Tc substituting for Ga in zinc-blende gallium arsenide in F4̄3m (charge 0) was studied in r2SCAN meta-GGA (remark: such values missed their lab check; one k-point can split like atoms by about 0.3 eV), where its ΔE_B(As 3d) relative to the perfect crystal (initial state, mean of 4 atoms 2.4 Å from the defect centre) equals -0.04 eV.